{"formula": "alpha-germanium(IV) nitride", "case": "+1% [0001] uniaxial strain", "xc": "HSE06@PBE", "calculated smallest direct gap [eV]": 3.433}
{"formula": "SbVSe4", "case": "two-dimensional (2D) nanosheet, at the lattice parameters of SbNbSe4", "xc": "PBEsol", "net magnetic moment [μB per atom]": 0.11}
{"formula": "Ag2PbSnS4", "sg": "C2/m", "xc": "LDA", "density of states within about 0.2 eV of the Fermi level [states/eV per atom]": 0.219}
{"formula": "niobium disulphide (NbS2)", "sg": "P-3m1", "xc": "PBE+D3(BJ)", "elastic constant C13 [GPa]": 12.85, "elastic constant C33 [GPa]": 67.48, "elastic constant C44 [GPa]": 24.43}
{"formula": "lithium hydride (LiH)", "sg": "Fm-3m", "case": "+2% (001) biaxial strain", "xc": "rev-vdW-DF2", "energy relative to the unstrained cell [meV/atom]": 1.289, "mean in-plane stress, positive in tension [GPa]": 1.644}
{"formula": "Pd3Pt3Fe2", "sg": "P-4m2", "xc": "PBEsol", "remark": "doubtful: it includes the strain energy of another functional's geometry", "formation energy [eV per atom]": -0.12}
{"formula": "ordered Ba0.5Sr0.5Hf0.5Ti0.5O3", "sg": "F-43m", "xc": "PBE", "calculated smallest direct gap [eV]": 2.482}
{"formula": "TaMo3S8", "sg": "Pmm2", "case": "-2.4% uniaxial strain along [001]", "xc": "r²SCAN", "density of states within about 0.4 eV of the Fermi level [states/eV per atom]": 0.216}